Calculated properties

DFT-PBEsol predicts that an Y<sub>3</sub>Au<sub>2</sub>Ag<sub>3</sub>(10-10) slab (P-62m) (6.4 Å thick film) has a work function φ of 3.43 eV.

vdW-DF-C09 predicts that a MgLaYAg(110) slab (P4mm) (7.9 Å thick film) (remark: doubtful: it includes the strain energy of another functional's geometry) has a surface formation energy of 1.21 J/m2.

DFT-HSE06 gives a Si-on-Ge substitution (site 2 of 2) in HfGe<sub>3</sub>O<sub>8</sub> (P2/m) (substitution level 1/12) a lattice parameter along the a axis of 4.489 angstrom, a lattice parameter b of 2.948 angstrom, a lattice parameter c of 9.043 angstrom, a ⟨d⟩ from the doped site to its 6 NNs of 1.822 angstrom and a volume change per atom of -1.029 %.

DFT-PBEsol gives a thin (10-10)-oriented layer of Y<sub>3</sub>PtIn<sub>3</sub>Sn<sub>2</sub> (ca. 13 Å thick, in the ordered crystal's own setting, outermost Sn sites occupied by Si) a mean NN distance of 2.837 angstrom, a thickness excluding van der Waals radii of 11.09 angstrom and a substituent–host NN distance in the slab of 2.699 angstrom.

MACE-MPA-0 (machine-learned potential) predicts that FePd<sub>4</sub>Co<sub>2</sub>Pt<sub>2</sub> (C2/m) has an incompressibility of 190 GPa.

DD-PBE0 predicts that a Hf-on-Gd substitution (site 1 of 2) in Gd<sub>2</sub>O<sub>3</sub> (Ia-3) (substitution level 1/16) (remark: doubtful) has a net spin magnetic moment per cell of 104.2 Bohr magnetons and a highest spin magnetic moment among all atomic sites of 6.831 Bohr magnetons.

DFT-PBEsol predicts that a K<sub>3</sub>WS<sub>4</sub>(001) slab (I-43m) (15.2 Å thick film) has a work function φ of 3.22 eV.

r2SCAN+SOC gives a Ta<sub>5</sub>Nb<sub>4</sub>Pt(101) slab (P4/mmm) (9.6 Å thick film) an electronic DOS in a window of about ±0.2 eV centered on the Fermi energy of 0.939 states/eV per atom.